## hexagonal Ag3 Sn1 (P63/mmc, #194)
WC results
density of states within about 0.2 eV of the Fermi energy: 0.260 states/eV per atom